compound	space group	case	method	average outward displacement of the defect's nearest neighbors [angstrom]	maximum atomic displacement in the host lattice [angstrom]
As3 In6 N2 P1	No. 1	neutral nitrogen vacancy defect (Vac_N) (site 2 of 2), supercell of 24 atoms	r2SCAN meta-GGA	0.069	0.630
barium platinum oxide Ba3PtO4	No. 139	neutral barium vacancy defect (Vac_Ba) (4-fold site), supercell of 32 atoms	r2SCAN meta-GGA	0.033	0.249
Cu4ZnAl3	Pmma	neutral Zn-on-Cu antisite (site 2 of 2), 32-atom cell	r2SCAN meta-GGA	0.024	0.120
CoPt2Ni2 intermetallic	No. 107	neutral platinum-on-cobalt antisite defect (Pt_Co), supercell of 25 atoms	DFT (PBEsol)	0.054	0.092